LC-ωPBE-D3(BJ)/SMD//B3LYP-D4 run on F⁻-induced Si–N bond scission in SiF₃-NHSiH₃ (a cluster representing silicon nitride) in water, associative pathway, 2 additional explicit waters, etchant concentration 1 mol/L (remark: this method missed its lab check; ωB97M-V's Si-N barriers are far below those from measured etch rates) finished: Δ‡G at 25 °C (greatest increase from the reactants or any preceding local minimum) = 44.7 kJ/mol, log10(k_Eyring/s⁻¹) per bond at 25 °C with 1 mol/L etchant = 5.0
HSE06 run on 2H-Se₂W, Cl-on-Se substitution complexed with a Cl-on-Se substitution, 2H polytype, at the measured lattice, charge -1, C2v but nearly D3h symmetry finished: average distance between the other chlorine atom of the defect pair and 3 neighboring tungsten atoms = 2.529 Å, mean Cl–W distance (one Cl of the defect pair to 3 W neighbours) = 2.529 Å
LAK on r2SCAN geometries run on amorphous In-Ga-Zn-O (In:Ga:Zn = 3:2:1), O atom (bonded to 2 In and 1 Ga; 3.92 Å from the defect) at an O vacancy (charge 0; the missing O was bonded to 1 In, 1 Ga and 1 Zn; nearest metals Zn at 2.1 Å, In at 2.3 Å, Ga at 2.5 Å, Ga at 2.6 Å and Zn at 3.2 Å) (remark: such values missed their lab check; a learned potential made the glass) finished: C_Q(¹⁷O) = -3.30 MHz
HSE06 run on cubic SrTiO3 in Pm-3m, vanadium (V, which isn't a vacancy) on Ti's site (remark: this charge state isn't settled) finished: V–O nearest-neighbour bond length for charge +1 = 1.85 Å, magnitude of the V displacement from its lattice site for defect charge +1 = 0.03 Å, V–O nearest-neighbour bond length for charge 0 = 1.84 Å, magnitude of the V displacement from its lattice site for defect charge 0 = 0.00 Å, V–O nearest-neighbour bond length for charge -1 = 1.98 Å, magnitude of the V displacement from its lattice site for defect charge -1 = 0.00 Å
HSE06 on r2SCAN geometries run on amorphous In-Ga oxide (In:Ga = 2:1), In atom (bonded to 6 O at 2.08 to 2.38 Å), defect-free, quenched sample 7 (remark: such values missed their lab check, which had only other elements; a learned potential made the glass) finished: C_Q(¹¹⁵In) = 282 MHz
r2SCAN+rVV10 run on bilayer of α-In2Se3-type Al2Se3 (fourfold side down) sliding from AbBcA BaAcB to AbBcA CbBaC stacking, stacking sequence read from the bottom up, capital letters denote anions finished: lattice parameter fixed to that of the isolated monolayer = 3.748 Å
r2SCAN molecular dynamics run on F/Al(110) at a coverage of 1.1 atoms/nm², recoil ejection of F from the surface, T = 0 K, cell area A = 0.90 nm², E_recoil = 6.581 eV, outward and ⊥ surface, outermost F bound to 1 surface Al, single trajectory (remark: the fragment may still share charge with the slab where its flight was stopped) finished: attractive force drawing F back to the surface after 74.97 fs = 0.21 eV/Å
r2SCAN+rVV10 run on α-cristobalite SiO₂(101) with a single-silanol density of 4.9 nm⁻², reaction O-W(NtBu)2(NMe2)* + H2 → O-WH(NtBu)2* + HNMe2 (co-reactant's ligand exchange; following O-H* + W(NtBu)2(NMe2)2 → O-W(NtBu)2(NMe2)* + HNMe2; the grafted W is bonded to one O of the surface), 1.63 nm² supercell (remark: this method missed its lab check on barriers) finished: ΔE‡ relative to the adsorbed reactants = 1.34 eV, TS energy relative to isolated reactants = 1.26 eV, ΔE‡_rev (adsorbed products → TS) = 1.60 eV